First-principles data

CsKBiF6 (P3m1) by SevenNet-0 (machine-learned potential) -> formation energy from the elements -2.46 eV per atom
Sc4Se3STe2 (C2), on the lattice of Y4Se3STe2 by HSE06 -> computed minimum direct band gap 2.372 eV
ZrVMo (P3m1), on the lattice of ZrNbMo by r2SCAN -> resistivity–mean free path product in the basal plane 12.78 10⁻¹⁶ Ω m², ρλ along the c-axis 6.333 10⁻¹⁶ Ω m²
Mg3Ir2RhIn3 (P-62m) by PBEsol -> volume 17.2 Å3/atom
ScHfP2 (P4/mmm) by PBEsol -> Debye temperature from elastic wave velocities 439.3 K
SnSi7 (P-4m2), +1% biaxial strain in the (001) plane by GFN1-xTB (tight binding) -> E_strain 1.599 meV/atom, average in-plane normal stress (+ tensile, − compressive) 1.120 GPa
AgAuCuSbTe4 (P222) by MGGAC -> DOS within ~0.2 eV of EF 0.556 states/eV per atom
LiLu2NbO6 (R3) by PBEsol (remark: doubtful) -> effective mass of electrons 2.67 m₀
Ba2LaTaO6 (C2/m) by r²SCAN+D3(BJ) (remark: doubtful: it includes the strain energy of another functional's geometry) -> formation energy from the elements -3.42 eV per atom
SrYAgSe3 (Cmcm) by r2SCAN -> harmonic mean of the directional hole effective masses 0.478 m₀
AlB2-type scandium diboride, +0.8% biaxial strain in the (0001) plane by PBEsol -> (0001) out-of-plane strain -0.298 %
B3 beryllium selenide by r2SCAN -> highest zone-center phonon frequency of the computed cell 609.8 1/cm
Mg2CdZnO4 (Cm) by r2SCAN -> shortest Cd–neighbor distance in the first coordination shell 2.143 Å, largest Cd–ligand distance in the first coordination shell 2.180 Å
MoRu4Co (R3) by PBEsol (remark: without LO-TO splitting) -> top zone-centre optical mode 251 1/cm
omega-Zr (P6/mmm) by LDA -> lowest zone-centre optic mode frequency (negative when imaginary) 60.90 1/cm
NiAs-type magnesium selenide by DD-PBE0 -> computed Eg 3.51 eV [expt.: MgSe (zinc blende, F-43m): band gap = 4.05 eV (300 K)]
Cu2VTe2S2 (Cmm2) by SCAN+rVV10 -> DOS within ~0.4 eV of EF 0.449 states/eV per atom, ΔH_mix relative to Cu2VS4 (P-42m) and Cu2VTe4 (P-42m) -24.46 meV/atom
In5P4Sb (R3m) by HSE06 -> volume 27.4 Å3/atom
Se2O (C2) by RPA@r²SCAN -> formation energy from the elements -0.14 eV per atom
MnAlGe (I4mm), on the lattice of MnAlSi by PBEsol -> average nearest-neighbor distance ⟨dNN⟩ 2.456 Å, ⟨dNN⟩ (Ge site, 14-fold coordination) 2.666 Å
Sn6Si3Ge (R3m), +0.5% uniaxial strain along [11-20] by LDA -> computed Eg 0.00 eV
CaCdF4 (Pmmn), 2 + 2 superlattice by r2SCAN -> volume 13.2 Å3/atom
AlB2-type manganese diboride, +1.5% uniaxial strain along [1-100], other dimensions held by PBEsol -> DOS within ~0.4 eV of EF 0.267 states/eV per atom, highest zone-center phonon frequency of the computed cell 885.5 1/cm, maximum site-projected spin moment 2.169 μB, E_strain 3.051 meV/atom, axial stress under uniaxial loading (tensile positive) 8.745 GPa [expt.: unstrained MnB2 (P6/mmm): ordered moment = 2.6 μB (for Mn, 77 K)]
Ba2Ag (P-3m1) by HSE06 -> DOS within ~0.2 eV of EF 0.909 states/eV per atom, Fermi-surface average of vF 4.034 10⁵ m/s, polycrystalline shear modulus in the Voigt-Reuss-Hill approximation 4.40 GPa, Hill Young's modulus EH 11.55 GPa, elastic stiffness coefficient c11 18.48 GPa, elastic stiffness coefficient c12 6.32 GPa